Formula  Space group  System  Theory  E_surf [J/m^2]
calcium metaantimonate (CaSb2O6)  P42/mnm  (100) surface  r2SCAN+rVV10  1.23